[vdW-DF2] HfAg in P4/nmm, tetragonal: N(E) within ~0.2 eV of EF = 0.582 states/eV per atom, avg. Fermi velocity vF = 4.724 10⁵ m/s, Hill shear modulus = 39.17 GPa, polycrystalline Young's modulus (Hill) = 103.5 GPa, single-crystal elastic constant C11 = 136.0 GPa, single-crystal elastic constant C12 = 79.55 GPa
[rev-vdW-DF2] UNi2P2 in I4/mmm, tetragonal, uniaxial strain ∥ [110]: +2.25% (remark: doubtful: the average over energy may be far from the value at the Fermi level itself, and can even change the other way): N(E) within ~0.2 eV of EF = 1.289 states/eV per atom
[DFT-PBEsol] La6GePb2 in Amm2: N(E) within ~0.2 eV of EF = 0.922 states/eV per atom
[DFT-PBEsol] Pd4In3Sn2Sb in P3m1: N(E) within ~0.2 eV of EF = 0.340 states/eV per atom
[DFT-r2SCAN] Co2Pt3Ni2 in I4mm, tetragonal, uniaxial strain ∥ [110]: -1.2%: N(E) within ~0.2 eV of EF = 0.918 states/eV per atom, spin polarization near the Fermi level = -63.68 %, largest local spin magnetic moment μ_spin = 2.178 Bohr magnetons, E(ε) − E(0) = 1.115 meV/atom, longitudinal stress in uniaxial tension (+) or compression (−) = -2.262 GPa
[DFT-PBEsol] Hf3Ta3GeSi2 in P-62m: N(E) within ~0.2 eV of EF = 0.905 states/eV per atom
[r²SCAN+rVV10] Ge2HgS2Te in P-3m1, at 4.5 GPa: N(E) within ~0.2 eV of EF = 0.172 states/eV per atom
[MS2] Au4In3Sn3 in P3m1, trigonal (remark: doubtful): N(E) within ~0.2 eV of EF = 0.300 states/eV per atom
[DFT-PBEsol] Ti2TaSi3 in Cmmm: N(E) within ~0.2 eV of EF = 0.647 states/eV per atom
[DFT-PBEsol] inverse Heusler Fe2CoSi in F-43m, cubic, biaxially strained by +3% in the (001) plane, cell otherwise fixed: N(E) within ~0.2 eV of EF = 0.449 states/eV per atom, avg. Fermi velocity vF = 3.792 10⁵ m/s, spin polarization near the Fermi level = 35.11 %, largest local spin magnetic moment μ_spin = 2.641 Bohr magnetons, magneto-crystalline anisotropy energy per atom (positive values indicate an easy axis) = -0.008 meV/atom, MAE per unit volume (positive for easy-axis anisotropy) = -0.112 MJ/m³
[DFT-r2SCAN] AlAsS2 in P2/c: N(E) within ~0.2 eV of EF = 0.159 states/eV per atom
[rev-vdW-DF2] TaS2 in R-3m, +1% uniaxial strain along [0001]: N(E) within ~0.2 eV of EF = 0.501 states/eV per atom, E(ε) − E(0) = 0.207 meV/atom, longitudinal stress in uniaxial tension (+) or compression (−) = 0.478 GPa
[DFT-r2SCAN] Hf5RhRu4 in P4/mmm, tetragonal, -1% equibiaxial strain in (001) (remark: doubtful): N(E) within ~0.2 eV of EF = 0.336 states/eV per atom, E(ε) − E(0) = 4.901 meV/atom
[DFT-PBEsol] La2Ga2In2O in I4/mmm, tetragonal: N(E) within ~0.2 eV of EF = 0.610 states/eV per atom, Hill shear modulus = 24.94 GPa, polycrystalline Young's modulus (Hill) = 64.05 GPa, single-crystal elastic constant C11 = 74.11 GPa, single-crystal elastic constant C12 = 37.12 GPa, single-crystal elastic constant C13 = 28.32 GPa
[DFT-PBEsol] La4IrSeS2 in P2/m, monoclinic, uniaxial ε_[001] = +2.4%, ε⊥ = 0: N(E) within ~0.2 eV of EF = 0.759 states/eV per atom, E(ε) − E(0) = 4.973 meV/atom, longitudinal stress in uniaxial tension (+) or compression (−) = 2.635 GPa
[DFT-r2SCAN] YbZn in Pm-3m, cubic, same cell size and shape as YbPt (remark: doubtful: the average over energy may be far from the value at the Fermi level itself, and can even change the other way): N(E) within ~0.2 eV of EF = 1.258 states/eV per atom
[DFT-PBEsol] Sc3GeN in Pm-3m, cubic, P = 3 GPa: N(E) within ~0.2 eV of EF = 0.549 states/eV per atom
[rMS-RPBEl] RuCoCuAl in P4mm, tetragonal: N(E) within ~0.2 eV of EF = 0.902 states/eV per atom, avg. Fermi velocity vF = 2.894 10⁵ m/s, spin polarization near the Fermi level = -44.33 %, largest local spin magnetic moment μ_spin = 1.239 Bohr magnetons
[r²SCAN+D3(BJ)] V2MoGe6 in C222, orthorhombic: N(E) within ~0.2 eV of EF = 0.474 states/eV per atom
[DFT-r2SCAN] Mo2Si in P-31m, -0.75% biaxial strain in the (0001) plane: N(E) within ~0.2 eV of EF = 0.420 states/eV per atom, E(ε) − E(0) = 1.089 meV/atom, average in-plane normal stress (+ tensile, − compressive) = -1.236 GPa
[DFT (LDA)] Ti4IrAl5 in P4/mmm, tetragonal: N(E) within ~0.2 eV of EF = 0.815 states/eV per atom
[MS-PBEl] Sn2Si2CGe3 in Cmm2, orthorhombic: N(E) within ~0.2 eV of EF = 0.128 states/eV per atom
[PBEsol+SOC] HfFeNi6 in P4/mmm, tetragonal, uniaxial strain ∥ [001]: -1%: N(E) within ~0.2 eV of EF = 0.544 states/eV per atom, largest local spin magnetic moment μ_spin = 2.973 Bohr magnetons, largest orbital moment magnitude on any atom = 0.060 Bohr magnetons
[TPSS] Ag9Cu in P4/m, tetragonal, +3% equibiaxial strain in (100): N(E) within ~0.2 eV of EF = 0.273 states/eV per atom
[MS1] CoCu2In3 in P-3m1, trigonal: N(E) within ~0.2 eV of EF = 0.362 states/eV per atom
[DFT-PBEsol] Ti5WMn4 in P4/mmm, tetragonal, P = 12 GPa: N(E) within ~0.2 eV of EF = 1.049 states/eV per atom
[DFT-HSE06] EuCo4P3 in P4/mmm, tetragonal, +2% equibiaxial strain in (001): N(E) within ~0.2 eV of EF = 0.270 states/eV per atom, spin polarization near the Fermi level = 11.88 %, largest local spin magnetic moment μ_spin = 6.883 Bohr magnetons, E(ε) − E(0) = 10.76 meV/atom, average in-plane normal stress (+ tensile, − compressive) = 6.401 GPa
[AM05] TiVCSi in P-3m1, trigonal, uniaxial strain ∥ [0001]: -2.4%: N(E) within ~0.2 eV of EF = 0.421 states/eV per atom, E(ε) − E(0) = 6.076 meV/atom, longitudinal stress in uniaxial tension (+) or compression (−) = -7.001 GPa
[DFT-PBEsol] PbHg2Te3 in P-3m1, trigonal, P = 2 GPa: N(E) within ~0.2 eV of EF = 0.340 states/eV per atom
[AM05] YZnSn in P63/mmc, hexagonal: N(E) within ~0.2 eV of EF = 0.468 states/eV per atom
[DFT-r2SCAN] YAl2Ga6 in P6/mmm (remark: doubtful: the k-mesh, or the interpolation on it, may be too coarse): N(E) within ~0.2 eV of EF = 0.320 states/eV per atom
[DFT-r2SCAN] BaPbTa2O6 in P4/mmm, tetragonal, -1% equibiaxial strain in (001): N(E) within ~0.2 eV of EF = 0.327 states/eV per atom, E(ε) − E(0) = 3.761 meV/atom, average in-plane normal stress (+ tensile, − compressive) = -4.422 GPa